Simulation summary

Calculations on 2H-SiC (biaxial ε∥ = +4.5%, (101̄0) plane) with PET-OMAD-S (machine-learned potential) yield an E(ε) − E(0) of 63.93 meV/atom and an average in-plane stress (tensile positive) of 20.33 GPa.
With MEAM (force field), we obtain for γ-TiAl (space group P4/mmm, no. 123) (biaxial ε∥ = +1.5%, (001) plane) an E(ε) − E(0) of 1.918 meV/atom and an average in-plane stress (tensile positive) of 1.077 GPa.
Calculations on K₂PdBr₄ (space group P4/mmm, no. 123) (uniaxial strain ε = +2% along [001]) with SevenNet-l3i5 (machine-learned potential) yield an E(ε) − E(0) of 0.736 meV/atom and a σ (uniaxial, tension positive) of 0.324 GPa.
With AM05, we obtain for hexagonal LiO (space group P6₃/mmc, no. 194) (biaxial ε∥ = -1.5%, (112̄0) plane) an E(ε) − E(0) of 2.112 meV/atom and an average in-plane stress (tensile positive) of -2.664 GPa.